Crystal & System & Functional & Remark & Quadrupole coupling C_Q of ⁶⁷Zn [MHz] \\
\hline
low-density amorphous InGaZnO$_{4}$ (4.75 g/cm³) & Zn atom (bonded to 4 O; 3.53 Å from the defect) at an O vacancy (charge +2; the missing O was bonded to 1 In, 1 Ga and 1 Zn; nearest metals In at 2.3 Å, Zn at 2.4 Å, Ga at 2.7 Å, Zn at 2.9 Å and Zn at 3.5 Å) & HSE06 on r²SCAN geometries & such values missed their lab check; a learned potential made the glass; includes a lasting rearrangement of the glass & -24.4 \\